First-principles data

r2SCAN+rVV10 run on Nd2BiO2 (Cmce, no. 64) (remark: 4f moments left out) finished: magnetization M = 0.00 μ_B/atom
r2SCAN+rVV10 run on SbO2 (Fd-3m) finished: magnetization M = 0.00 μ_B/atom
vdW-DF-cx run on Na2PdC2 (P-3m1, no. 164) finished: magnetization M = 0.00 μ_B/atom
r2SCAN run on AuSiP (R3m, no. 160) finished: magnetization M = 0.00 μ_B/atom